| Formula | Space group | System | Method | Electron affinity [eV] |
|---|---|---|---|---|
| trigonal ordered GaP0.5As0.5 | P3m1 | (11-20) surface plane, slab thickness = 7.8 Å | PBE+D3(BJ) | 3.81 |